Simulation summary

Within transition-state theory on rev-vdW-DF2//r2SCAN+rVV10, the reaction OctPO3H2 → C8H18O3P* + H* (by O-H scission, opening one of the surface's Si-O bonds; OctPO3H2 = octylphosphonic acid) on methylated amorphous SiO2 (a model of SiOCH), with 2.8 Si-CH3 and 1.4 OH per nm² (2.90 nm² cell, gas at 10 Pa) (remark: this method missed its lab check on sticking probabilities; one patch of a glass that a learned potential made; the slab may have a lower form; with estimated vibrations) is found to have a log10 k$_{fwd}$ (k$_{fwd}$ in s⁻¹, adsorbed reactant) at 250 °C of -2.0.